Computed values

Q: What does r2SCAN give for bromine substituting for boron (Br_B) (site 1 of 2) in beta-molybdenum diboride in R-3m (1/16 substitution)?
A: The density of states within about 0.4 eV of the Fermi level is 0.267 states/eV per atom.

Q: What does MGGAC give for HfCrP in P-62m?
A: The density of states within about 0.4 eV of the Fermi level is 0.691 states/eV per atom.

Q: What does r2SCAN give for a neutral Ag-on-Co antisite in CoAgCu4 in P4mm (54-atom cell)?
A: The density of states within about 0.4 eV of the Fermi level is 0.398 states/eV per atom, the spin polarisation near the Fermi level is -27.74 %, the net spin moment of the cell is 14.08 μB and the largest spin moment on one atom is 1.905 μB.

Task: estimate the r2SCAN result for a neutral vacant tantalum site (Va_Ta) in Mo2TaTi in P4/mmm (32-atom supercell).
Answer: density of states within about 0.4 eV of the Fermi level 0.987 states/eV per atom

Task: estimate the r2SCAN+SOC result for Ag8As in I4/mmm.
Answer: density of states within about 0.4 eV of the Fermi level 0.282 states/eV per atom

Q: What does r2SCAN give for a neutral lanthanum interstitial (La_i) in Ga5RhLa in P4/mmm (28-atom supercell)?
A: The density of states within about 0.4 eV of the Fermi level is 0.405 states/eV per atom.

Task: estimate the PBEsol result for a neutral Ta vacancy (next to 2 As and 4 P) in Ta2Nb4As3P3 in Imm2 (48-atom cell).
Answer: density of states within about 0.4 eV of the Fermi level 0.394 states/eV per atom

Q: What does LDA (VWN) give for tungsten substituting for chromium (W_Cr) (12-fold site) in Cr23C6 in Fm-3m (1/23 substitution)?
A: The density of states within about 0.4 eV of the Fermi level is 0.865 states/eV per atom.

Q: What does PBEsol give for neutral carbon in an interstitial position (C_i) in Ni2TiSi2 in I4/mmm (25-atom supercell)?
A: The density of states within about 0.4 eV of the Fermi level is 0.590 states/eV per atom.

Task: estimate the OFR2 result for a neutral vacant sulfur site (Va_S) (site 2 of 5) in Sn3TiS5Se3 in P1 (24-atom supercell).
Answer: density of states within about 0.4 eV of the Fermi level 0.146 states/eV per atom

Task: estimate the MN15-L result for As substituting for S (next to 3 W) in TaWS2Se2 in R3m (25% As).
Answer: density of states within about 0.4 eV of the Fermi level 0.522 states/eV per atom

Task: estimate the r2SCAN result for NiPt5Al2 in I4/mmm.
Answer: density of states within about 0.4 eV of the Fermi level 0.514 states/eV per atom, spin polarisation near the Fermi level -28.11 %, shear modulus (Hill average) 108.6 GPa, Young's modulus (Hill average) 282.6 GPa, largest spin moment on one atom 0.831 μB and Poisson's ratio (Hill average) 0.301

Task: estimate the HSE06+D3(BJ) result for bismuth substituting for niobium (Bi_Nb) (next to 3 S and 3 Se) in Sn2Nb2S7Se in P3m1 (1/6 substitution).
Answer: density of states within about 0.4 eV of the Fermi level 0.259 states/eV per atom

Task: estimate the mBEEF result for a neutral tin antisite on the silicon site (Sn_Si) in ordered Si0.5Sn0.5 in Fmmm (48-atom supercell).
Answer: density of states within about 0.4 eV of the Fermi level 0.081 states/eV per atom

Q: What does HSE06 give for ZrPt5As in P4/mmm?
A: The density of states within about 0.4 eV of the Fermi level is 0.295 states/eV per atom.

Task: estimate the rVV10 result for GaBa6Sb2 in P-62m.
Answer: density of states within about 0.4 eV of the Fermi level 1.025 states/eV per atom

Task: estimate the SG4 result for a neutral vacant carbon site (Va_C) (site 2 of 5) in MoW3NbC5 in P3m1 (40-atom supercell).
Answer: density of states within about 0.4 eV of the Fermi level 0.297 states/eV per atom

Task: estimate the PBEsol result for Bi2Pd6Sr3Sb in P-3m1.
Answer: density of states within about 0.4 eV of the Fermi level 0.323 states/eV per atom

Q: What does r2SCAN give for Ni4Sr3Ge4 in I-43m?
A: The density of states within about 0.4 eV of the Fermi level is 0.589 states/eV per atom.

Task: estimate the r2SCAN+rVV10+SOC result for Ru substituting for Nb in A15 Nb3Si in Pm-3n (1 in 24).
Answer: density of states within about 0.4 eV of the Fermi level 0.897 states/eV per atom

Task: estimate the HSE06 result for lithium substituting for gold (Li_Au) in SnAu2Mg in P4/mmm (1/16 substitution).
Answer: density of states within about 0.4 eV of the Fermi level 0.298 states/eV per atom

Q: What does r2SCAN give for a sheet of V2TiSe6?
A: The density of states within about 0.4 eV of the Fermi level is 0.369 states/eV per atom, the spin polarisation near the Fermi level is 45.87 % and the largest spin moment on one atom is 1.240 μB.

Q: What does HSE06 give for tin substituting for germanium (Sn_Ge) (site 2 of 5) in Si6CGe5 in Pm (1/20 substitution)?
A: The density of states within about 0.4 eV of the Fermi level is 0.038 states/eV per atom.

Q: What does HSE06 give for Zn3Cu2AuHf3 in P31m?
A: The density of states within about 0.4 eV of the Fermi level is 0.463 states/eV per atom.